Computed values

Sc₂AgC (R-3m, rhombohedral) was studied in r²SCAN, where its worst-axis ρ_0λ equals 31.1 ×10⁻¹⁶ Ω m² and its transport spin polarization equals 2 %.

Within r²SCAN, Hf₄N₃S (P6₃/mmc, hexagonal) is found to have a n(Hf 5d) per atom summed over filled states of 2.6, a barycentre of the filled part of the Hf 5d band referenced to the Fermi energy of -4.50 eV, a n(N 2p) per atom summed over filled states of 4.1, a barycentre of the filled part of the N 2p band referenced to the Fermi energy of -6.13 eV, a n(S 3p) per atom summed over filled states of 4.5 and a barycentre of the filled part of the S 3p band referenced to the Fermi energy of -6.15 eV.

C₄H₁₆Cl₂N₂O₁₀ (P2₁/c, monoclinic) was studied in r²SCAN+rVV10, where its n(N 2p) per atom summed over filled states equals 3.6, its DOS-weighted average of E − E_VBM over occupied N 2p states equals -6.28 eV, its n(Cl 3p) per atom summed over filled states equals 1.4 and its DOS-weighted average of E − E_VBM over occupied Cl 3p states equals -7.00 eV.

AgAsOF₄ (P2₁/c, monoclinic) was studied in r²SCAN, where its ρ equals 5.00 g/cc.

NiRh₃Pt₁₂ (P4/mmm, tetragonal) was studied in r²SCAN, where its average QTAIM atomic volume of Ni equals 10.0 Å^3, its average QTAIM atomic volume of Rh equals 13.3 Å^3 and its average QTAIM atomic volume of Pt equals 15.5 Å^3.

Within r²SCAN, the 119Sn Mössbauer resonance in Cs₂TiSnO₄ (Pmmn, orthorhombic) is found to have a Sn IS vs. CaSnO₃ or SnO₂ of 2.70 mm/s, an electric quadrupole splitting at the tin nucleus of 2.41 mm/s, a principal component of the electric field gradient at the tin site of -26.5 ×10²¹ V/m² and a Sn quadrupolar asymmetry parameter η_Q of 0.78.

Within HSE, LiAc₃Mn₂O₉ (P-3m1, trigonal) is found to have a computed smallest direct band-gap energy E_g,dir of 4.09 eV and a computed band-gap energy (incl. SOC) of 3.63 eV.

Sc₃Zr₂Al₃ (Immm, orthorhombic) was studied in r²SCAN, where its average volume per atom equals 20.4 Å^3/atom.

Within HSE, Cu₂MnCl₄ (Cmmm, orthorhombic) is found to have a computed smallest direct band-gap energy E_g,dir of 3.33 eV.

BaPdP (P2₁3, cubic) was studied in r²SCAN, where its absorption cross section per unit volume of a small sphere in water from 400 to 700 nm equals 16 μm²/μm³ and its absorption cross section per unit volume of a small sphere in water from 700 to 1350 nm equals 8.2 μm²/μm³.

LaY (Pmmn) was studied in r²SCAN, where its Drude plasma frequency equals 2.56 eV, its RMS Fermi velocity equals 2.66 ×10⁵ m/s, its interconnect figure of merit ρλ equals 21.8 ×10⁻¹⁶ Ω m², its lowest plasma frequency ω_p equals 1.50 eV, its maximum plasma energy ħω_p equals 3.06 eV and its ρ × λ (best axis) equals 16.2 ×10⁻¹⁶ Ω m².

Y₂Co₂Ga₃ (C2/m, monoclinic) was studied in r²SCAN (remark: With all its spins parallel, the crystal lies 20 meV per spin above this order in r2SCAN, which is far less than in the model. So its spins don't follow the model, and none of these values can be relied on), where its ⟨μ_spin(Co)⟩ including induced moments equals 0.57 Bohr magnetons.

Within r²SCAN, AgMn(SeO₄)₂ (P-1, triclinic) is found to have an electron density-of-states effective mass of 9.8 m0, an effective density of states for electrons at room temperature of 7.7e+20 cm⁻³, a spacing of the two lowest conduction bands in the spin channel of the CBM of 1.08 eV, an effective hole mass of 5.6 m0, a density of states effective mass of holes of 6.1 m0 and an effective density of states for holes at room temperature of 3.8e+20 cm⁻³.

Within r²SCAN+rVV10, GdInCl₆ (C2, monoclinic) is found to have an in-plane hole effective mass of 7.2 m0, a density of states effective mass of holes of 3.0 m0, an effective density of states for holes at room temperature of 1.3e+20 cm⁻³, an energy separation to the next valence band of the same spin of 0.10 eV and an absolute VBM↑–VBM↓ separation of 0.10 eV.

Y2ScGa9 (P4/mmm) was studied in r²SCAN, where its n(Y 4d) per atom summed over filled states equals 2.5, its barycentre of the filled part of the Y 4d band referenced to the Fermi energy equals -2.72 eV, its n(Sc 3d) per atom summed over filled states equals 2.1, its barycentre of the filled part of the Sc 3d band referenced to the Fermi energy equals -2.17 eV, its n(Ga 4s) per atom summed over filled states equals 1.1 and its barycentre of the filled part of the Ga 4s band referenced to the Fermi energy equals -6.17 eV.

Ba4GaIr2O10 (Cmc21) was studied in r²SCAN, where its hole eff. mass (a direction) equals 1.9 m0, its hole effective mass along the c axis equals 5.5 m0 and its hole effective mass along b equals 5.9 m0.

Within r²SCAN+rVV10, C₁₇H₁₁Br₂NO₂ (P-1, triclinic) is found to have a formation energy relative to the convex hull of 289 meV per atom, an E_coh per atom of 5.22 eV per atom and a ρ of 1.97 g/cc.

HfAu5 (Cmmm) was studied in r²SCAN, where its average volume per atom equals 18.0 Å^3/atom.

Within r²SCAN, ScNiRh2 (P4/mmm) is found to have an average volume per atom of 14.0 Å^3/atom.

Within r²SCAN+U, Cs₄PuF₇ (C2/m, monoclinic) is found to have an average net Bader charge per Cs atom of 0.91 e, an average net Bader charge per Pu atom of 2.27 e and an average net Bader charge per F atom of -0.84 e.

NaMgMnBr₅ (C2/c, monoclinic) was studied in r²SCAN+U+rVV10, where its average volume per atom equals 28.9 Å^3/atom.

Within r²SCAN, V₁₂MoRu₃ (P4/mmm, tetragonal) is found to have a n(V 3d) per atom summed over filled states of 3.9, a barycentre of the filled part of the V 3d band referenced to the Fermi energy of -1.62 eV, a n(Mo 4d) per atom summed over filled states of 5.5, a barycentre of the filled part of the Mo 4d band referenced to the Fermi energy of -2.27 eV, a n(Ru 4d) per atom summed over filled states of 7.3 and a barycentre of the filled part of the Ru 4d band referenced to the Fermi energy of -3.21 eV.

CaMgZn (P-62m) was studied in r²SCAN, where its reflectance at 450 nm equals 72 %, its reflectance at 550 nm equals 69 %, its reflectance at 633 nm equals 66 % and its reflectance at 650 nm equals 67 %.

Within r²SCAN, LiBaScSe3 (Cmcm) is found to have a formation energy relative to the convex hull of 7 meV per atom, an E_coh per atom of 4.55 eV per atom and a ρ of 4.79 g/cc.

Within r²SCAN+rVV10, K₂AgGeBr₅ (Cmc2₁, orthorhombic) is found to have a n(K 3p) per atom summed over filled states of 6.0, a DOS-weighted average of E − E_VBM over occupied K 3p states of -12.99 eV, a n(Ag 4d) per atom summed over filled states of 9.9, a DOS-weighted average of E − E_VBM over occupied Ag 4d states of -2.30 eV, a n(Ge 4s) per atom summed over filled states of 2.0 and a DOS-weighted average of E − E_VBM over occupied Ge 4s states of -6.61 eV.

C₁₃H₁₇NO₂S (P-1, triclinic) was studied in r²SCAN+rVV10, where its effective mass m_n* for electrons 14° away from the a axis equals 5.9 m0 and its electron mass 11° off the [111] direction equals 18 m0.

Within r²SCAN, LaMnN₂ (Pmmn, orthorhombic) is found to have an electron band mass of 0.57 m0.

Within r²SCAN, MoPt₉Cu₂ (P4/mmm, tetragonal) is found to have a Mo 4d contribution to N(E_F) in states per eV per Mo atom of 1.43, a Pt 5d contribution to N(E_F) in states per eV per Pt atom of 0.90 and a Cu 3d contribution to N(E_F) in states per eV per Cu atom of 0.38.

Within r²SCAN, YGa₅Al (P4/mmm, tetragonal) is found to have a principal component of the electric field gradient at the yttrium site of -2.05 ×10²¹ V/m², an Y quadrupolar asymmetry parameter η_Q of 0.00 and a principal component of the electric field gradient at the aluminum site of 0.00 ×10²¹ V/m².

HfCu6Zn6 (Immm) was studied in r²SCAN, where its interband imaginary permittivity ε″ at 3 eV equals 9.2 and its interband imaginary permittivity ε″ at 5 eV equals 6.8.

Within r²SCAN, Ba₈Zr₃Sb₄O₂₄ (I4/mmm, tetragonal) is found to have a ΔH_f of -2.86 eV per atom.

Within r²SCAN, Ba₃Sr₂Au₂ (C2/m, monoclinic) is found to have an elastic stiffness C11 of 26.6 GPa, an elastic stiffness C12 of 9.8 GPa, an elastic stiffness C13 of 8.4 GPa, an elastic stiffness C22 of 36.1 GPa, an elastic stiffness C23 of 10.3 GPa and an elastic stiffness C33 of 29.0 GPa.